DFT results

We ran r²SCAN on Lu-doped wurtzite GaN with Lu on 16.7% of cation sites ((0001) film at +1% biaxial strain, one quasi-random Ga40Lu8N48 cell) (remark: not checked against measurements) and found that its open-circuit longitudinal sound velocity along the c axis is 6.57 km/s.